Hf2Au3(101) surface (space group P4/nmm), thickness t = 10.2 Å; DFT-r2SCAN; surface energy: 2.0 J/m2
TaB2(100) surface (space group I41/amd), thickness t = 7.9 Å; r2SCAN+rVV10; surface energy: 2.8 J/m2
Cr4AlTe8(001) surface (space group F-43m), thickness t = 16.6 Å; DFT-PBEsol; surface energy: 0.3 J/m2
Nb5Ir4Pd (space group P4/mmm), (110) surface, 8.0 Å film; DFT-r2SCAN; surface energy: 2.7 J/m2
BaCaPt (space group P4/nmm), (100) surface, 4.7 Å film; PET-OMat-S (machine-learned potential); surface energy: 0.2 J/m2
Sc5GeS4 (space group I4/m), (110) surface, 11.7 Å film; r2SCAN-L (remark: doubtful: it includes the strain energy of another functional's geometry); surface energy: 0.9 J/m2
Ti3Zn2Ga (space group Cmmm), (100) surface, 7.9 Å film; DFT (LDA) (remark: doubtful: it includes the strain energy of another functional's geometry); surface energy: 2.0 J/m2
ordered Sr0.75Ca0.25S(110) surface (space group P4/mmm), thickness t = 14.7 Å; AM05 (remark: doubtful: it includes the strain energy of another functional's geometry); surface energy: 0.4 J/m2
Nb2W2Mo(110) surface (space group Fmm2), thickness t = 9.1 Å; PET-OMat-S (machine-learned potential); surface energy: 2.8 J/m2
TiPtCuAl(110) surface (space group F-43m), thickness t = 4.3 Å; DFT-PBEsol; surface energy: 1.9 J/m2
SrPbSe2 (space group R-3m), (11-20) surface, 4.4 Å film; DFT-r2SCAN; surface energy: 0.4 J/m2
ZrMo2B4(010) surface (space group Immm), thickness t = 8.2 Å; DFT-PBEsol; surface energy: 3.8 J/m2
YVO3 (space group Pnma), (100) surface, 5.6 Å film; DFT-HSE06; surface energy: 1.4 J/m2
Mg3PtPd2(101) surface (space group P4/mmm), thickness t = 11.5 Å; r2SCAN+SOC; surface energy: 1.6 J/m2
LiBeN(001) surface (space group P21/c), thickness t = 11.8 Å; N12; surface energy: 2.5 J/m2
RhNiZn2 (space group Fm-3m), (110) surface, 8.2 Å film; DFT-r2SCAN; surface energy: 1.8 J/m2